According to DFT-PBEsol, an adsorbed palladium cluster of 4 atoms on the clean Ti-terminated TiN(111) surface (lowest heaped or upright form) (remark: includes a change of the slab's own moment; the slab's magnetism may be an artefact) has a shortest Pd-Pd distance in the cluster of 2.62 Å, a min. distance to a surface titanium atom of 2.52 Å, a Bader net charge on the supported cluster (positive = electron-deficient) of -2.52 e, a total Hirshfeld spin moment of the cluster of 0.0 μ_B and a metal–support adhesion energy of the whole cluster, with the free cluster held in its adsorbed shape (positive if bound) of 11.04 eV.
At the r²SCAN+rVV10 level, a 3-atom Pd cluster on monolayer h-BN (lowest heaped or upright form) shows a shortest Pd-Pd distance in the cluster of 2.53 Å, a min. distance to a surface nitrogen atom of 2.22 Å, a Bader net charge on the supported cluster (positive = electron-deficient) of 0.01 e, a total Hirshfeld spin moment of the cluster of 1.9 μ_B and a metal–support adhesion energy of the whole cluster, with the free cluster held in its adsorbed shape (positive if bound) of 1.53 eV.